1. Ru2TiWO8 (P2/m, no. 10), uniaxial strain ∥ [001]: -0.75%: DFT (PBEsol) atomic volume 10.6 Å³ per atom